Computed values

Within PBEsol on HSE06 geometries, Hf on Al's site next to a vacancy of Al in α-Al2O3 (R-3c) (charge -1, spin 1/2, about C1 symmetry, nucleus: O with 4 Al at 1.86 to 2.02 Å, 2.5 Å from the atom with the most spin) (remark: the sign means little, as η is near 1) is found to have a quadrupole coupling eQVzz/h of ¹⁷O of 0.88 MHz.

Within HSE06 hybrid DFT, the Vac_O–Sr_Zr center in monoclinic zirconium dioxide (charge -1, spin 1/2, on the O site with 3 Zr at a mean 2.09 Å, about C1 symmetry, nucleus: O with 3 Zr at 2.07 to 2.15 Å, 2.15 Å from the atom with the most spin) (remark: the sign means little, as η is near 1) is found to have a quadrupole coupling eQVzz/h of ¹⁷O of 0.81 MHz and a field-gradient asymmetry η of 0.99.